Computed values

Y3Sc2GaN6 (P3m1) by DFT (r2SCAN) → volume 12.7 Å³/atom
Co2ZrSr (P4/mmm) by DFT (r2SCAN) → volume 19.7 Å³/atom
ordered Sr1.5Ca0.5Mg (P4/mmm), constrained to the Ba3CaMg2 lattice by DFT (r2SCAN) → mean distance to the nearest neighbour 3.843 Å, mean distance from the Sr site to its first shell of neighbours 4.061 Å
Au3B2 (R-3c) by DFT (r2SCAN) → calculated band gap 0.00 eV